{"formula": "hexagonal GaTe", "sg": "P63/mmc", "case": "Te vacancy", "xc": "DD-RSH-CAM", "transition level ε(0/−1) measured from the VBM [eV]": 0.65, "transition level ε(0/−1) measured down from the CBM [eV]": 0.45, "transition level ε(−1/−2) measured from the VBM [eV]": 0.95, "transition level ε(−1/−2) measured down from the CBM [eV]": 0.15}